Calculated properties

K2NaPu3O12 (space group R-3m) | r2SCAN | modulus of the Pu atomic spin moment with SO coupling 0.95 μ_B | total spin magnetization with SOC 0.97 μB per formula unit
GaWMoO6 (space group Pc) | r²SCAN+U | modulus of the W atomic spin moment with SO coupling 0.45 μ_B | modulus of the Mo atomic spin moment with SO coupling 1.11 μ_B
TiTaFeRu (space group F-43m) | r2SCAN | modulus of the Fe atomic spin moment with SO coupling 1.70 μ_B
C6H18Cl4P2Re (space group P21/c) | r²SCAN+rVV10 | modulus of the Re atomic spin moment with SO coupling 1.66 μ_B | total spin magnetization with SOC 2.94 μB per formula unit